First-principles data

- CCuO5Sr2(101) surface in I4/m, No. 87, top layer O, then 2 Sr, O and O3C, from the bulk band edges: r2SCAN meta-GGA electron affinity 2.85 eV
- AsBe2Ge2P3(100) surface in C2, No. 5, top layer half a layer of AsP, then BeGe, from the bulk band edges: HSE06 hybrid DFT electron affinity 4.30 eV
- LiTaO3 in Pnma, (011) surface, ending in O over half a plane of Li and TaO, from the bulk band edges: HSE06 hybrid DFT electron affinity 4.49 eV
- Cr2O8RbSc(0001) surface in P-3m1, No. 164, top layer half a layer of Rb, then O, from the bulk band edges: HSE06 hybrid DFT electron affinity 3.32 eV
- H7Mg3Re(11-20) surface in P63/mmc, No. 194, top layer half a layer of H, then Mg3ReH3, from the bulk band edges: r2SCAN meta-GGA electron affinity 2.09 eV
- AlK6Na3Sb4(10-12) surface in P63/mmc, No. 194, top layer half a layer of K, then Sb, from the bulk band edges: r2SCAN+rVV10 electron affinity 1.69 eV
- BaC2CaO6(10-10) surface in P321, No. 150, top layer O, then O and Ca, from the bulk band edges: r2SCAN meta-GGA electron affinity 1.77 eV
- BiLaO4(11-1) surface in C2/c, No. 15, top layer O, then Bi, from the bulk band edges: HSE06 hybrid DFT electron affinity 5.62 eV